Calculated properties

Task: estimate the ωB97M-V//ωB97X-D3(BJ) result for the gas-phase protolysis WO2Cl2 + (CH3)3CNH2 → WO2((CH3)3CNH)Cl + HCl (remark: this method missed its lab check on transition metals' reaction enthalpies).
Answer: enthalpy of reaction at 298 K 9.1 kJ/mol, reaction Gibbs energy ΔrG at 100 °C and 1 bar 19.3 kJ/mol, reaction Gibbs energy ΔrG at 200 °C and 1 bar 22.5 kJ/mol, reaction Gibbs energy ΔrG at 300 °C and 1 bar 25.7 kJ/mol and reaction Gibbs energy ΔrG at 400 °C and 1 bar 28.8 kJ/mol

Q: What does DFT (PBEsol) give for random substitution of molybdenum by palladium in Mo (molybdenum) (#229) (12.0 defects per 100 lattice sites)?
A: The density of states at the Fermi level is 0.75 states/(eV atom).

Task: estimate the DFT (r2SCAN) result for a Zn atom (bonded to 4 O; 2.64 Å from the defect) at interstitial H (charge -1; as a hydroxyl; nearest metals Ga at 2.4 Å, Ga at 2.6 Å, Zn at 2.6 Å, Zn at 2.8 Å and Zn at 3.0 Å) in amorphous gallium zinc oxide with an atomic Ga:Zn ratio of 1:2 (remark: not checked against measurements; a learned potential made the glass; metals trap two of the electrons, and in HSE06 such forms are almost never as stable as charge +1; without the cell's charged background, about 0.2 eV higher per unit of positive charge; with the core hole its sign may differ).
Answer: initial-state Zn 1s binding energy relative to the average for zinc in the defect-free film -0.10 eV and defect-induced initial-state shift in the Zn 1s binding energy of the same atom -0.08 eV

Task: estimate the DFT (PBEsol) result for vacancy-compensated layered hexagonal Zn0.67Mg0.33O (buckling fixed at zero, 4.17 cation% Li, 2.08% of O sites vacant) (no applied stress, one SQS realization with cell contents Zn30Mg16Li2O47) (remark: not checked against measurements).
Answer: a lattice parameter 3.453 Å and c lattice parameter 4.334 Å

Task: estimate the transition-state theory on r²SCAN+rVV10 result for one adsorbed Sb atom on an Cu(110) substrate (remark: this method missed its lab check on barriers).
Answer: hop frequency per pathway in the easiest direction at 25 °C 3.4e+06 s⁻¹, hop frequency per pathway in the easiest direction at 100 °C 4.8e+07 s⁻¹, hop frequency per pathway in the easiest direction at 250 °C 9.8e+08 s⁻¹ and hop frequency per pathway in the easiest direction at 400 °C 5.2e+09 s⁻¹

Task: estimate the ωB97X-D3(BJ) result for the gas-phase protolysis SiF4 + HN(CH3)2 → SiF3N(CH3)2 + HF.
Answer: ΔS‡(298 K, 1 bar) relative to separated reactants on the singlet surface -159.7 J/(mol K) and ZPE correction to the singlet barrier height measured from the isolated reactants -5.0 kJ/mol

Q: What does HSE06 on r²SCAN geometries give for Ir interstitial in a-HfAl2O5 (for q = 0, averaged over cells with only the lowest-energy site of each counted) (remark: not checked against measurements; a learned potential made the glass; the glass settled further in some cells)?
A: The E_sol (ref. free Ir atom) is -2.58 eV.

Q: What does rev-vdW-DF2 give for an adsorbed Fe monomer on TiN(111) precovered with one monolayer of O in the positions of the next N atoms (remark: the same calculation in r2SCAN+rVV10 missed its lab check on metal adatoms; an idealized termination)?
A: The adatom adsorption energy, E_ads = E(slab+atom) − E(slab) − E(atom) is -3.132 eV.

Task: estimate the HSE06 on r²SCAN+rVV10 geometries result for a free-standing (101) slab of polar orthorhombic (Pca21) ZrO2 with 7 cation layers (c as the polar axis, unpassivated) (remark: not checked against measurements; it may have no barrier to the lower form; only metastable).
Answer: vacuum level on the side the polarization points toward minus that on the opposite side -1.94 eV

Task: estimate the LAK on r²SCAN geometries result for an O atom (bonded to 1 In, 1 Ga and 2 Zn; 2.82 Å from the defect) at an O vacancy with one H 2.0 Å away (charge -1; as H on metal; the missing O was bonded to 1 In, 1 Ga and 1 Zn; the metals nearest to the vacant site are Zn at 1.6 Å, Ga at 1.7 Å, In at 2.3 Å, Zn at 3.4 Å and In at 3.4 Å) in a-In–Ga–Zn–O with cation ratio In:Ga:Zn = 5:1:6 (remark: such values missed their lab check; a learned potential made the glass; it may ionize in a larger cell; metals trap two of the electrons, and in HSE06 such forms are almost never as stable as charge +1).
Answer: ¹⁷O quadrupole coupling C_Q (eQV_zz/h) 2.18 MHz

Task: estimate the r²SCAN ΔSCF on r²SCAN+rVV10 geometries result for an N atom (bonded to 2 C and Si) of intact adsorbed SiMe2(NMe2)2 on bare, unpassivated (001) surface of the monoclinic polymorph of HfO2 (surface coverage 0.95 nm⁻²) (remark: not checked against measurements; the surface is metastable, as it has a lower form; a bond of the surface opens).
Answer: N 1s core-electron binding energy shift (ΔCEBE) from N with 2 C and one Si as bonded neighbors in an isolated Me2Si(NMe2)2 molecule 0.46 eV, initial-state component of the N 1s chemical shift with respect to N with one Si and 2 C neighbours in bis(dimethylamino)dimethylsilane vapour 1.45 eV and N 1s final-state shift referenced to N bonded to 2 C and Si in the free Me2Si(NMe2)2 molecule -0.99 eV

Q: What does r²SCAN+rVV10 give for the etch step *SbH + HBr(g) → Br (on 1 Ga) + *SbH-H (HBr splitting its H-Br bond; once the site has reacted with 1 HBr) on bare GaSb(110) (1.58 nm² cell) (remark: its k-points omit Γ, so the gap may be too wide)?
A: The calculated Eg of the thin slab before reaction, surface states included is 1.31 eV, the calculated energy gap Eg of the thin slab with its surface states at the transition state is 1.32 eV and the calculated Eg of the thin slab with adsorbed products, surface states included is 1.30 eV.

Q: What does r²SCAN ΔSCF on r²SCAN+rVV10 geometries give for a surface Al atom (bonded to 3 N, and to O of the adsorbate; level with the adsorbate-free surface's top heavy atom; Al-N 1.78 to 1.87 Å, Al-adsorbate O 1.97 Å) beside intact adsorbed CoCp(CO)2 on bare, unpassivated (10-10) AlN (surface coverage 1.08 nm⁻²) (remark: its lab check passed, but had no case like this; its calibration, in a metal, may not carry over)?
A: The Al 2p3/2 BE (vs. E_vac of the adsorbate-free surface, one-point calibration to experiment) is 78.10 eV.

Q: What does rev-vdW-DF2 give for CH2OH adsorbed on Ru(0001) precovered with 11.8 O per nm² (1.02 nm² cell)?
A: The shortest adsorbate-to-substrate C–Ru bond distance is 2.23 Å, the intra-adsorbate C–H bond length is 1.10 Å, the intra-adsorbate C–O bond length is 1.38 Å and the intra-adsorbate O–H bond length is 0.98 Å.

Q: What does LAK on r²SCAN geometries give for an In atom (neighbours O at 2.10, 2.18, 2.23, 2.27 and 2.37 Å; H at 1.74 Å; nearest metal Zn at 3.14 Å; 1.74 Å from the defect) at interstitial H (charge -1; as H on metal; nearest metals In at 1.7 Å, In at 1.8 Å, In at 2.7 Å, Zn at 3.4 Å and Zn at 3.6 Å) in amorphous indium zinc oxide with an atomic In:Zn ratio of 5:1 (remark: such values missed their lab check, which had only other elements; a learned potential made the glass; usually not the lowest form at this charge)?
A: The nuclear quadrupole interaction constant C_Q(¹¹⁵In) is -317 MHz and the EFG asymmetry parameter η is 0.62.

Task: estimate the r²SCAN+rVV10 result for atomic N on the H-terminated Ge(111) surface, with every outermost Ge atom capped by one H (coverage 0.80 per nm², reacted: NH (with H from the surface, on Ge)) (remark: not checked against measurements; other products may be lower).
Answer: reactive adsorption energy relative to the gas-phase molecule (negative = exothermic) -3.39 eV

Task: estimate the LC-ωPBE-D3(BJ)/SMD//B3LYP-D4 result for the aqueous cleavage of the Si-Sb bond of SiH2(OH)-SbH2 (a cluster model of antimony-doped silicon) by HF with H3O⁺ (3 further explicit waters, etchant at 1 mol/L, its parts already together, associative path) (remark: this method missed its lab check; the change with temperature is unreliable).
Answer: log10 of the reaction rate per bond in 1/s from the Eyring equation at 80 °C with the preassociated etchant complex at 1 M -1.2

Task: estimate the hybrid DFT (HSE06) result for interstitial H near the β-Ga2O3(-201)/a-SiO2 interface (depth of 1.6 Å in amorphous SiO2 from interface 2, 1 O neighbor(s) in charge state +1, 1 Ga neighbor(s) in charge state -1) (remark: one site in one model; the H stays a proton, with its electrons on the stack's own atoms; its depth differs with its charge; this method missed its lab check).
Answer: effective electron correlation energy, U_eff, of the defect in charge state 0 -4.36 eV

Q: What does PBEsol ΔSCF on HSE06 geometries give for a Si atom (bonded to 2 O at 1.61 to 1.64 Å, 1 N at 1.70 Å and 1 Si at 2.42 Å; 1.3 Å from the defect's centre; 0.1 Å into the amorphous Si3N4 from the interface) at an O vacancy (charge -1; spin moment 1 μB; 0.3 Å into the amorphous Si3N4 from the interface) in a stack of SiO2/Si3N4 interface (remark: atoms' shifts narrowly missed their lab check; one small model of the interface; the mean of any spin-split line; the carrier is trapped on other atoms nearby; the frozen core made Si's shifts 12% too large in test molecules)?
A: The Si 2p chemical shift from the average binding energy in the bulk-like region of the amorphous Si3N4 in the absence of the defect is -0.55 eV.

Task: estimate the HSE06 on r²SCAN+rVV10 geometries result for polar orthorhombic (Pca21) HfO2 with Al on 3.12% of the cation sites and H on 1.56% of the anion sites (stress-free, one quasi-random Hf31AlO63H cell, lowest unconstrained path found for polarization reversal in 32 formula units) (remark: not checked against measurements).
Answer: switching barrier Eb 60.9 meV per formula unit

Task: estimate the PBEsol on r²SCAN geometries result for diffusion of interstitial Ag in TiTaN2 (#141) (ordered alloy) (remark: not checked against measurements).
Answer: Em along [100] 0.78 eV, migration barrier in all three dimensions 1.01 eV, highest saddle-point energy along the Ag diffusion path relative to bulk Ag 12.22 eV, ΔE (true interstitial − most stable form, on a host atom's site) 0.07 eV and Em for the direct interstitial mechanism, solute never residing on a host site 0.71 eV

Task: estimate the HSE06 on r²SCAN geometries result for P-substituted GaAs (F-43m, As-site dopant fraction 6.25%, dopant concentration 1.4×10²¹ cm⁻³) (neutral dopants in a periodic supercell, undoped r2SCAN lattice parameters, without SOC) (remark: not checked against measurements).
Answer: doping-induced valence band edge shift (aligned at the host cores) -0.028 eV, Bloch character retained by the valence band edge 99 %, atom-projected weight of P at the valence band edge EV 3.8 %, change in CBM energy due to doping, with the host atom cores as reference -0.007 eV, unfolded spectral weight of the conduction band minimum 100 % and P contribution to the conduction band minimum 3.5 %

Task: estimate the DFT (r2SCAN) result for Co on a lattice site in cubic diamond (carbon) (overall spin moment 1 μB when the defect charge is 0, 2 μB when it is -1).
Answer: mass-weighted lattice relaxation ΔQ between the 0 and -1 charge states 0.82 amu^½ Å and maximum ionic displacement between the 0 and -1 charge states 0.09 Å

Task: estimate the hybrid DFT (HSE06) result for Rh on the Al site in rhombohedral LAO (remark: a charge may not be stable; the carriers may be the host's own).
Answer: maximum stable charge state, q_max 3 e